Computed values

r2SCAN predicts that yttrium orthoscandate (Pmn2_1, #31) has a calculated band gap of 2.71 eV. Experimentally, YScO3 (amorphous) has a band gap of 6.0 eV (film).

HSE06 gives the (11-20) surface plane of AsBiHf4P2 (P-6m2, #187) (t_film = 5.6 Å) a calculated band gap of 0.00 eV.

HSE06 gives BaBr3Rb (Pmmn, #59) a calculated band gap of 5.28 eV.

HSE06 gives the (100) surface of Rh2Pt (I4/mmm) (5.4 Å film) a calculated band gap of 0.00 eV.

HSE06 gives the (100) surface plane of barium chromate(VI) (I4_1/amd, #141) (t_film = 3.9 Å) a calculated band gap of 4.51 eV. When bulk BaCrO4 (Pnma) is measured, the band gap is 2.6 eV.

HSE06 gives a (110) film of Mg8La (about 14 Å thick ({100} on the underlying cubic axes), with Ca for the outermost Mg) a calculated band gap of 0.00 eV.

PBEsol+D3 gives elemental sulfur (C2/c, #15) a calculated band gap of 1.13 eV. Experimentally, S (Fddd) has a band gap of 2.5 eV.

WC predicts that the (11-20) surface plane of CaLiSn (P-6m2, #187) (t_film = 4.9 Å) has a calculated band gap of 0.00 eV.